Computed values

bare W(110), C atom (bonded to 2 H and 2 C; C-C 1.52 Å; one of 3 alike) of intact adsorbed HexSH, coverage 0.88 per nm² by PBEsol ΔSCF on r2SCAN+rVV10 geometries (remark: its lab check passed, but had no case like this; at best metastable, as a reacted form is lower) => C 1s BE (vs. EF, one-point calibration to experiment) 284.67 eV
wurtzite Al0.67Sc0.33N doped with 8.33% Ga on the cation sites, (0001) layer biaxially strained by +2%, one Al28Sc16Ga4N48 quasirandom cell, no configurational averaging by r2SCAN+rVV10 (remark: this method missed its lab check) => thickness-mode electromechanical coupling coefficient kt² 31.7 %
bare Cu(111), reaction HfCp(NMe2)3 → Hf(C5H5)(NMe2)2* + NMe2* (HfCp(NMe2)3 = (cyclopentadienyl)tris(dimethylamido)hafnium) at a full inhibitor layer of acetylacetone (enol) (bound by Hacac → C5H7O2* + ½ H2; 2.7 per nm²), less one molecule per cell,, 1.48 nm² cell by r2SCAN+rVV10 (remark: not checked against measurements; an unconfirmed saddle; the inhibitors move aside, over an unknown barrier) => TS energy relative to separated reactants 0.04 eV, surface reaction barrier starting from the adsorbed state 1.18 eV, inhibitor-induced shift in transition-state energy (inhibited minus uninhibited surface, each at its best site) 0.81 eV
aluminium nitride (P6_3mc, #186), primary knock-on nitrogen atom, wurtzite, PKA bonded to 4 Al, 192-atom supercell at 0 K, recoil direction [-0.37 1 -0.63 0.32], 20° from the direction to a bonded neighbor, impact parameter 0.7 Å with the Al atom 1.8 Å ahead, single trajectory at a PKA energy of 39.1 eV by HSE06 on r2SCAN geometries (remark: not checked against measurements) => max. PE over trajectory frames (perfect lattice taken as zero) 30.42 eV
the aqueous oxidation of the Si-Si bond of SiH-Si under the dimer of a nine-atom cage cut from Si(100) and capped with H (a cluster model of silicon) by H2O2, 3 further explicit waters, etchant at 1 mol/L, multistep oxidation by PBE0-D3(BJ)/SMD//B3LYP-D4 (remark: this method missed its lab check) => Gibbs free energy of the reactant complex relative to the separated reactants at 25 °C 28.7 kJ mol⁻¹, free energy ΔG_int at 25 °C of the reaction intermediate prior to bond scission relative to the free reactants 91.3 kJ mol⁻¹, relative free energy ΔG of transition state 2 (2 H transfers accompanying Si–O formation and rupture of Si–Si and O–O) at 25 °C with the separated reactants taken as zero 113.8 kJ mol⁻¹, product-complex free energy at 25 °C, referenced to the free reactants -428.7 kJ mol⁻¹
bare (001) face of TiSi2 in the C54 structure (Strukturbericht notation), reaction HfCp(NMe2)3 → Hf(C5H5)(NMe2)2* + NMe2* (HfCp(NMe2)3 = (cyclopentadienyl)tris(dimethylamido)hafnium), 1.57 nm² supercell, gas pressure 10 Pa by transition-state theory on rev-vdW-DF2//r2SCAN+rVV10 (remark: this method missed its lab check on sticking probabilities; a higher saddle may lie on the way; other bonds change too; the adsorbed molecule has a nearly broken bond; the product can fall back, so it assumes a further step that takes 1 s; the slab has a lower form) => common logarithm of the net per-site reaction rate in s⁻¹ at 150 °C, competition from other reactions ignored 2.9, common logarithm of the net per-site reaction rate in s⁻¹ at 250 °C, competition from other reactions ignored 2.2, common logarithm of the net per-site reaction rate in s⁻¹ at 350 °C, competition from other reactions ignored 0.6, common logarithm of the net per-site reaction rate in s⁻¹ at 450 °C, competition from other reactions ignored -2.0
monoclinic hafnium dioxide (P2_1/c, #14), Au_Hf defect, total magnetic moment 1 μB for q = -2 and 0 μB for q = -3 by HSE06 hybrid DFT (remark: it has rearranged away from the named sites) => ε(2-/3-) − Ev 3.58 eV, Ec − ε(2-/3-) 2.14 eV
alpha-cristobalite SiO2 (101) surface carrying 4.9 × 10¹⁴ single silanols/cm², band of the antisymmetric C-H stretch of CH3 bonded to N (the lower in wavenumber of 2 such; 5 modes per cell) at the reacting site after the step O-H* + HfCp(NMe2)3 → O-Hf(C5H5)(NMe2)2* + HNMe2, computational cell 1.6 nm² in area by r2SCAN+rVV10 (remark: such values missed their lab check in r2SCAN+rVV10; the product may have lower forms) => harmonic wavenumber of the lowest mode in the band 2991 1/cm, highest harmonic normal-mode frequency within the band 3038 1/cm, vibrational wavenumber (harmonic, probing field normal to the surface) 2995 1/cm, ν̃_harm for in-plane polarised light 3008 1/cm
Li2AuGa (F-43m), r2SCAN structure by LAK + Boltzmann transport with a constant relaxation time (remark: the same calculation in r2SCAN missed its lab check on Hall coefficients for a constant mean free path) => normal Hall coefficient at 295 K (low field, negative for n-type conduction) 1.04 ×10⁻¹⁰ m³/C
zinc-blende boron nitride, Ta_i defect, chemical potentials referenced to the elemental phases by rev-vdW-DF2 with HSE06 band edges (remark: a lower state may be missing; not converged with the cell's size; not checked against measurements) => E_form (EF at midgap) 19.17 eV, favored charge state for the Fermi level at the gap center 1 e
yttrium monosilicide (Cmcm, #63), Si-rich by 0.2 at.% by PBEsol + dilute-defect thermodynamics (remark: the same calculation in r2SCAN missed its lab check on diffusion in compounds) => effective Arrhenius activation energy at 300 °C for interstitial diffusion of Y along [010], defect formation included 9.04 eV
As-substituted 3C-SiC (F-43m) at a doping level of 1.8×10²¹ atoms/cm³ (3.7% of Si lattice positions), periodic impurity array (q = 0), undoped r2SCAN latt. params., site sym. -43m by r2SCAN meta-GGA (remark: not checked against measurements) => ⟨dNN⟩ around As 1.929 angstrom, shift of As away from its nominal lattice site 0.00 angstrom, mean radius R1 of the replaced atom's first coordination shell in the dopant-free host 1.887 angstrom
NH2⁻ formation via Te atom loss upon electron attachment to gas-phase Te(NH2) by B2GP-PLYP-D3(BJ)//ωB97X-D3(BJ) (remark: not checked against measurements) => thermodynamic threshold (T = 0 K) 1.54 eV
OH-terminated amorphous Al2O3 (7.2 OH nm⁻²), tricarbonyl(trimethylenemethane)ruthenium adsorbed on a full inhibitor layer of aniline (bound by aniline + OH* → C6H6N* + H2O; 4.5 per nm²), less one molecule per cell,, 1.11 nm² of surface per supercell by transition-state theory on r2SCAN+rVV10 (remark: not checked against measurements; one patch of a glass that a learned potential made; the slab has a lower form; with estimated vibrations) => log10 of the first-order rate constant for molecular desorption in s⁻¹ at 150 °C 12.6
Y-doped polar orthorhombic (Pca2_1) HfO2 with Y on 6.25% of cation sites, compensating vacancies on 1.56% and uncompensated vacancies on 3.12% of the O sites, zero pressure, single Hf30Y2O61 SQS realization, lowest switching path found with all atoms free to move independently, 32 f.u. by DFT-LDA (remark: not checked against measurements; an electronic state is unsure; the saddle is unconfirmed; a path that begins at a vacancy wasn't tried) => switching barrier Eb 48.3 meV per formula unit
wurtzite Al0.67Sc0.33N doped with 16.7% Ga on the cation sites, (0001) film, -2% epitaxial strain, one Al24Sc16Ga8N48 SQS supercell, single-domain state by r2SCAN meta-GGA (remark: not checked against measurements) => piezoelectric stress coefficient e33 1.54 C m⁻², piezoelectric stress coefficient e31 -0.72 C m⁻², piezoelectric stress coefficient e15 -0.39 C m⁻², clamped-film piezoelectric coefficient e31,f -1.48 C m⁻²